First-principles data

Formula	Symmetry	Method	Mean distance from the Cl site to its 3 nearest neighbours [Å]
LiScCl<sub>4</sub>	P2/m	HSE06+D3	2.530